(0001) face of beta-Si3N4 bearing 6.0 NH2 and 6.0 NH species per square nanometre, surface N atom (bonded to H and Si, and to Si of the adsorbate; donating an H bond to N; level with the adsorbate-free surface's top heavy atom) beside the adsorbed product of the step N-H* + N-SiH3* → (N)2SiH2* + H2 (earlier: SiH3(NiPr2) binds at N-H and loses NiPr2 as HNiPr2), adsorbate coverage of 0.67 per nm² by r2SCAN+rVV10 (remark: the product may have lower forms) -> N–H bond length 1.01 Å, N–Si bond length 1.72 Å, bond length between surface N and adsorbate Si 1.74 Å, length of the hydrogen bond donated to nitrogen, measured between H and the acceptor 2.26 Å